{"compound": "Cu2CoSn", "space_group": "Cmcm", "method": "LDA", "formation energy [eV per atom]": 0.10}
{"compound": "WSe2", "system": "sheet", "method": "rev-vdW-DF2", "formation energy [eV per atom]": -0.48}
{"compound": "WGeSi", "space_group": "I4mm", "method": "LDA", "formation energy [eV per atom]": -0.18}
{"compound": "HfZrS2Te2", "space_group": "Pm", "method": "PBEsol", "remark": "doubtful: it includes the strain energy of another functional's geometry", "formation energy [eV per atom]": -1.26}
{"compound": "SnBiSbS4", "system": "free-standing 2D crystal", "method": "LDA", "formation energy [eV per atom]": -0.44}
{"compound": "ordered Cd0.5Zn0.5Se0.5Te0.5", "space_group": "R3m", "method": "RPBE", "remark": "doubtful: it includes the strain energy of another functional's geometry", "formation energy [eV per atom]": -0.53}
{"compound": "Pd2CoNiGe2Si2", "space_group": "Pm", "system": "1 + 1 superlattice", "method": "PBE", "remark": "doubtful: it includes the strain energy of another functional's geometry", "formation energy [eV per atom]": -0.37}
{"compound": "ordered Hf0.5Ti0.5VCN", "space_group": "P4/mmm", "system": "SL with (m, n) = (2, 2)", "method": "PBE", "remark": "doubtful: it includes the strain energy of another functional's geometry", "formation energy [eV per atom]": -0.88}
{"compound": "HfVRe", "space_group": "Imma", "method": "PBEsol", "formation energy [eV per atom]": -0.41}
{"compound": "Ta2NbCrP4", "space_group": "Pmn2_1", "system": "SL with (m, n) = (2, 2)", "method": "PBEsol", "remark": "doubtful: it includes the strain energy of another functional's geometry", "formation energy [eV per atom]": -0.87}
{"compound": "ordered Na2Si0.5Ge0.5O3", "space_group": "Cm", "system": "SL with (m, n) = (2, 2)", "method": "LDA", "formation energy [eV per atom]": -2.35}
{"compound": "CsLuScCAs", "space_group": "P4mm", "system": "SL with (m, n) = (1, 1)", "method": "RPBE", "remark": "doubtful: it includes the strain energy of another functional's geometry", "formation energy [eV per atom]": -0.46}
{"compound": "Cu2MnSnSe2S2", "space_group": "Fmm2", "system": "1 + 1 superlattice", "method": "PBE", "formation energy [eV per atom]": -0.37}
{"compound": "ordered Ta0.5Nb0.5N", "space_group": "P-6m2", "method": "MACE-MPA-0 (machine-learned potential)", "formation energy [eV per atom]": -1.09}
{"compound": "HfGeO4 (hafnium germanate)", "space_group": "Cmmm", "method": "PBE", "remark": "doubtful: it includes the strain energy of another functional's geometry", "formation energy [eV per atom]": -2.50}
{"compound": "YNbN2Se", "space_group": "P-6m2", "method": "PET-MAD-S 1.6 (machine-learned potential)", "formation energy [eV per atom]": -1.55}